Calculated properties

compound & space group & system & theory & avg. 1NN radial relaxation around the defect (+ outward, − inward) [Å] & largest displacement of a host atom [Å] \\
\hline
ordered W$_{0.5}$Mo$_{0.5}$Ge$_{0.25}$Si$_{1.75}$ & P4mm & neutral germanium vacancy, supercell of 48 atoms & DFT (r2SCAN) & -0.049 & 0.154 \\